Calculated properties

Formula & Space group & System & Theory & Remark & Result \\
\hline
tetragonal BiInLiNa(201) & P4/nmm, #129 & - & r²SCAN & perhaps lowered by a distortion & surface energy σ 0.38 J/m² \\
In2Si2O7 & P41212 & - & r²SCAN & - & computed band-gap energy 3.62 eV \\
TaMo2B3O12 & I41/amd & - & r²SCAN+U & - & shear elastic modulus 148 GPa; tensile modulus 375 GPa \\
Zr6Re2Os & Cmcm & (021) surface & r²SCAN & - & E_vac − E_F 3.33 eV \\